According to r²SCAN+rVV10, polar orthorhombic (Pca21) HfO2 with Ba on 3.12% of the cation sites and W on 3.12% of the cation sites (stress-free, one quasi-random Hf30BaWO64 cell) has a calculated density of 10.345 g/cm³ and an effective polar phonon frequency of 293 cm-1.

According to r²SCAN+rVV10, tetragonal SrTiO<sub>3</sub>(001) with TiO<sub>2</sub> termination, initially bare, after uptake of 9.9 HCl/nm² (1.21 nm^2 surface supercell) (remark: a rebuilt layer, which a real surface needn't reach; from a provisional projection) has a mean chlorine–strontium ICOHP for newly added chlorine bonded to 1 hydrogen and 1 strontium of -0.88 eV, a mean ICOBI(Cl–Sr) bond order, added Cl bonded to 1 H and 1 Sr of 0.12, a mean ICOHP(Cl–H) for added Cl with 1 H and 1 Sr neighbours of -6.79 eV and an ICOBI Cl–H bond order averaged over added Cl with 1 H and 1 Sr neighbors of 0.78.

According to CCSD(T)//ωB97X-D3(BJ), gaseous Rh(allyl)(CO)2 (name: (allyl)dicarbonylrhodium) (remark: not checked against measurements) has an IE_v of 8.16 eV, an adiabatic ionization energy (AIE) of 7.97 eV, an electron affinity E(optimized neutral) − E(optimized anion) of 0.39 eV and an E(neutral) − E(anion) at the anion's equilibrium geometry of 0.97 eV.

At the rev-vdW-DF2 level, RuO<sub>4</sub> on H-precovered Ru(10-15) (14.8 H/nm²) (cell cross-section 1.35 nm^2) (remark: this method missed its lab check on clean surfaces; the layer rearranges into a higher form than its reference, and a lower one may exist; it may split as it lands; the layer has a lower arrangement that the search missed) shows an E<sub>ads</sub> − E<sub>ads</sub>(clean surface), positive if weaker of 2.01 eV.

According to binary-encounter-Bethe (BEB) theory on Hartree-Fock orbitals with an ωB97M-V threshold, gaseous VH3 (name: vanadium trihydride) (remark: not checked against measurements; its ionization threshold is unsure) has a Maxwellian-averaged ionization rate coefficient at an electron temperature of 2 eV of 1.8e-16 m³/s, a Maxwellian-averaged ionization rate coefficient at an electron temperature of 3 eV of 1.5e-15 m³/s and a Maxwellian-averaged ionization rate coefficient at an electron temperature of 5 eV of 9.5e-15 m³/s.

According to HSE06 + one-dimensional multiphonon theory, As on Ga's site in zinc-blende GaP [F-43m] (net spin 1 μB at charge +1 and 0 μB at charge 0) (remark: other routes probably dominate; such values missed their lab check badly, and real capture can be far faster) has a direct non-radiative multiphonon capture cross-section for electrons at 300 K, defect initially in charge state +1 of 2.7e-24 cm², a direct non-radiative multiphonon capture cross-section for electrons at 450 K, defect initially in charge state +1 of 1.4e-22 cm², an electron capture coefficient C<sub>n</sub> at 300 K by direct multiphonon capture, initial charge state +1 of 5.2e-17 cm³/s and an activation energy of the electron capture cross-section near 300 K, charge state +1 of 0.23 eV.

According to r²SCAN + one-dimensional multiphonon theory with HSE06 coupling, the complex formed by a vacant Al site and Zn incorporated on the Al sublattice in wurtzite AlN [P6<sub>3</sub>mc, no. 186] (spin magnetic moments of 3 and 2 μB in charge states +1 and 0, respectively) (remark: the same atoms are lower as another defect; the spin is unsure; may be a broken-symmetry spin state; such values missed their lab check badly, and real capture can be far faster) has a direct multiphonon-emission cross section for valence-band hole capture at 300 K, q = 0 of 3.5e-15 cm².

At the transition-state theory on HSE06-D3(BJ)//r²SCAN+rVV10 with a CCSD(T) cluster correction level, the reaction GeH3SiH3(g) + H* → GeH3* + SiH4(g) (exchange with a surface group; the molecule's Ge atom gives one of its own H atoms to the leaving group, and takes the surface's) at a surface Ge atom next to Si on H:Si(001)-2×1 (slab area 2.36 nm² per cell) (remark: not checked against measurements) shows a log10(k<sub>f</sub>/s⁻¹) at 800 °C starting from the adsorbed pre-reaction complex of 6.1 and a log10(k<sub>f</sub>/s⁻¹) at 1000 °C starting from the adsorbed pre-reaction complex of 7.3.

At the HSE06 level, the complex formed by W incorporated on the Hf sublattice and Si incorporated on the Hf sublattice in m-HfO<sub>2</sub> (charge -1, spin 1/2, about C1 symmetry, nucleus: Si with 3 O at 1.67 to 1.70 Å, part of the defect, 4.2 Å from the atom with the most spin) (remark: may be spin-contaminated) shows a N↑ − N↓ in the atom's Voronoi cell of -0.603 electrons, an atomic s spin population ρ<sub>s</sub> (PAW sphere) of -0.186 electrons, a local p-channel spin population (PAW-sphere projection) of -0.172 electrons and a d contribution to the site's PAW-sphere spin magnetisation of -0.006 electrons.

According to r2SCAN, LiF [Fm-3m, no. 225] (sheared along [1-10] on (110), cell otherwise free to relax) has a true shear stress at a shear strain of 1.4% of 0.66 GPa, a true shear stress at a shear strain of 3.5% of 1.65 GPa, a true shear stress at a shear strain of 7% of 3.27 GPa and a true shear stress at a shear strain of 10.5% of 4.60 GPa.

At the rev-vdW-DF2//r²SCAN+rVV10 level, initially bare Si(111), with adatoms and rest atoms (2×2), after adsorbing 11.7 I per nm² (1.53 nm² cell) (remark: a rebuilt layer, which a real surface needn't reach; r2SCAN+rVV10 missed its lab check on level shifts) shows a ΔE<sub>vac</sub> vs. the unmodified surface (referenced to the potential deep in the slab) of 0.90 eV.

According to PBEsol on HSE06 geometries, Cr incorporated on the Al sublattice in corundum (Al<sub>2</sub>O<sub>3</sub>) (charge -1, spin 2, about C1 symmetry, nucleus: O with 3 Al at 1.80 to 1.91 Å and 1 Cr at 2.02 Å, 2.02 Å from the atom with the most spin) has an isotropic hyperfine interaction with the oxygen-17 nucleus of -3.75 MHz, an anisotropic part b of the ¹⁷O hyperfine interaction (A∥ = a<sub>iso</sub> + 2b) of -0.36 MHz, a ¹⁷O nuclear quadrupole coupling e²Qq/h of 1.98 MHz and a N↑ − N↓ in the atom's Voronoi cell of 0.072 electrons.

According to PBEsol, the band of the torsion of OH bonded to Si (one mode per cell) at the reacting site before the step O-HfI3* + H2S → O-HfI2(SH)* + HI (earlier: HfI4 binds at O-H and loses I as HI) on low-cristobalite SiO<sub>2</sub>(101) (single-silanol coverage: 4.9 nm⁻²) (supercell cross-section 1.6 nm²) (remark: not checked against measurements) has an IR band intensity per simulation cell (electric field along the surface normal) of 0.3 km/mol.

At the HSE06 on r²SCAN geometries level, a Zn atom (bonded to 4 O; 2.78 Å from the defect) at interstitial H (charge -1; as a hydroxyl; nearest metals Zn at 2.5 Å, Zn at 2.7 Å, Zn at 2.8 Å, Zn at 2.8 Å and Ga at 3.0 Å) in amorphous In-Ga-Zn oxide (In:Ga:Zn = 1:1:4) (remark: such values missed their lab check; a learned potential made the glass; metals trap two of the electrons, and in HSE06 such forms are almost never as stable as charge +1; the sign means little, as η is near 1) shows a C_Q(⁶⁷Zn) of -21.0 MHz.

At the r2SCAN level, a Zn atom (bonded to 3 O; to 4 O without the defect; 2.24 Å from the defect) at an O vacancy (charge +2; the missing O was bonded to 4 Zn; nearest metals Zn at 2.2 Å, Zn at 2.2 Å, Zn at 2.3 Å, Zn at 2.6 Å and In at 2.9 Å) in a-InZnO (In:Zn = 1:5) (remark: such values missed their lab check; a learned potential made the glass) shows a C_Q(⁶⁷Zn) of 44.9 MHz and an asymmetry parameter η of the electric field gradient tensor of 0.56.

At the r²SCAN+rVV10 level, the reaction N-H* + HfI4 → N-HfI3* + HI (first ligand exchange) on β-Si3N4(0001) with 6.0 NH2 and 6.0 NH per nm² (1.50 nm² cell) (remark: not checked against measurements) shows a binding energy before reaction (negative if bound) of -1.19 eV.